W2V2S7Se [#1], Sb_V center (site 1 of 2), 1 out of 4 by HISS → total spin moment per cell 3.922 μ_B, maximum spin magnetic moment on a single atom 1.467 μ_B
Na2Ti6O13 (disodium hexatitanate) [#12], Vac_O^{0} center (site 1 of 7), 42-atom simulation cell by vdW-DF2 → total spin moment per cell 1.999 μ_B, maximum spin magnetic moment on a single atom 0.477 μ_B
NaTl3Cu4Te2O12 [#12], Sb_Cu center, 1 out of 8 by AK13 (remark: not the ground state; doubtful) → total spin moment per cell 4.006 μ_B, maximum spin magnetic moment on a single atom 0.603 μ_B
CuSiO3 [P21/m], Ni substituting for Cu, 1 in 6 by LDA+U (remark: not the ground state; doubtful: the run may have ended in a false, metastable or unconverged electronic or spin state) → total spin moment per cell 5 μ_B, maximum spin magnetic moment on a single atom 0.677 μ_B
2H-carborundum, Re_Si center, 1 out of 36 by HLE17 → total spin moment per cell 1 μ_B, maximum spin magnetic moment on a single atom 0.821 μ_B
CsScS2 [#160], Sb_S center (site 2 of 2), 1 out of 14 by r2SCAN+rVV10 → total spin moment per cell 1 μ_B, maximum spin magnetic moment on a single atom 0.388 μ_B
Mg2Zn5S7 [R3m], neutral Mg vacancy (site 2 of 2), 42-atom cell by GGA-PBEsol (remark: doubtful: the moment doesn't fit the electron count, so bands are partly filled on this k-mesh) → total spin moment per cell 1.365 μ_B, maximum spin magnetic moment on a single atom 0.245 μ_B
In5Ga2AlN8 [#156], Vac_N^{0} center (site 7 of 8), 48-atom simulation cell by r2SCAN meta-GGA (remark: doubtful) → total spin moment per cell 0.174 μ_B, maximum spin magnetic moment on a single atom 0.012 μ_B
perovskite YGaO3 [#62], Cd_Y center, 1 out of 8 by WC → total spin moment per cell 0.990 μ_B, maximum spin magnetic moment on a single atom 0.242 μ_B
RbZn4P3 [#166], C_P center (4-fold site), 1 out of 12 by BLYP (remark: doubtful) → total spin moment per cell 0.287 μ_B, maximum spin magnetic moment on a single atom 0.017 μ_B
Rb2OsF2Cl4 [#12], Vac_Rb^{0} center, 36-atom simulation cell by HLE16 → total spin moment per cell 8.985 μ_B, maximum spin magnetic moment on a single atom 1.824 μ_B
GdAlO3 perovskite [Pnma], As substituting for Al, 1 in 8 by r2SCAN meta-GGA → total spin moment per cell 56 μ_B, maximum spin magnetic moment on a single atom 6.926 μ_B
LiFeSiO4 [#7], Na_Li center, 1 out of 4 by GGA-PBEsol → total spin moment per cell 20 μ_B, maximum spin magnetic moment on a single atom 3.712 μ_B
CdSiP2 [I-42d], Ti substituting for Cd, 1 in 10 by PBEsol+U → total spin moment per cell 2 μ_B, maximum spin magnetic moment on a single atom 1.303 μ_B
Rh9Co2Zn [P4/mmm], neutral O interstitial, 48-atom cell by HISS (remark: doubtful: the cells may be in different spin or electronic states, so their differences needn't come from the stated change) → total spin moment per cell 25.82 μ_B
scheelite-type calcium molybdenum oxide [#88], H_O center, 1 out of 16 by DFT-LDA → total spin moment per cell 1 μ_B, maximum spin magnetic moment on a single atom 0.631 μ_B
BaTi2HfO6 [#31], Rb_Ba center, 1 out of 4 by r2SCAN+D3(BJ)-ATM → total spin moment per cell 7 μ_B, maximum spin magnetic moment on a single atom 0.703 μ_B
Rb6Ag3Cr3Se2Cl16 [#1], intermediate pair configuration by r2SCAN meta-GGA (remark: doubtful: the run may have ended in a false, metastable or unconverged electronic or spin state) → total spin moment per cell 9 μ_B, pairwise interaction energy ΔE_int (positive = repulsive) -0.407 eV
Hg5O4Br2 [Ibam], neutral Br-on-Hg antisite (site 3 of 3), 44-atom cell by GGA-PBEsol → total spin moment per cell 0.999 μ_B, maximum spin magnetic moment on a single atom 0.211 μ_B
Nb2FePtSn2 [#43], Tl_Sn center, 1 out of 8 by GGA-PBEsol (remark: doubtful) → total spin moment per cell 0.908 μ_B
In2NP [#156], Vac_In^{0} center (site 4 of 6), 36-atom simulation cell by r2SCAN+D3(BJ) (remark: doubtful: the moment doesn't fit the electron count, so bands are partly filled on this k-mesh) → total spin moment per cell 1.875 μ_B, maximum spin magnetic moment on a single atom 0.607 μ_B
AgInTe2 (silver indium ditelluride) [#122], Gd_Ag center, 1 out of 8 by r2SCANh → total spin moment per cell 7 μ_B, maximum spin magnetic moment on a single atom 7.139 μ_B
Ag2MnSnS4 [I-4], Pb substituting for Sn, 1 in 4 by r2SCAN+rVV10 → total spin moment per cell 0.000 μ_B, maximum spin magnetic moment on a single atom 4.259 μ_B
MgMoN2 [#194], Zn_Mo center, 1 out of 8 by PBEsol+U (remark: doubtful: the moment doesn't fit the electron count, so bands are partly filled on this k-mesh) → total spin moment per cell 0.716 μ_B, maximum spin magnetic moment on a single atom 0.169 μ_B